{"formula": "H/Si0.5Ge0.5(100)-(2×1) (1 H per dimer atom) + HCl (3.3 nm⁻²)", "case": "recoil ejection of GeH2 from the surface, single 5.147 eV recoil event, entire GeH2 fragment knocked perpendicularly away from the surface, initially held by 2 Ge–Ge bonds with its Ge atom 3.37 Å lower than the highest atom, lateral cell area 1.22 nm², 0 K", "xc": "r2SCAN molecular dynamics", "restoring force on GeH2 at 16.19 fs [eV/Å]": 2.91, "restoring force on GeH2 at 31.59 fs [eV/Å]": 3.27, "restoring force on GeH2 at 53.43 fs [eV/Å]": 2.64, "restoring force on GeH2 at 92.95 fs [eV/Å]": 0.90, "restoring force on GeH2 at 147.29 fs [eV/Å]": -0.17, "restoring force on GeH2 at 197.07 fs [eV/Å]": 0.10}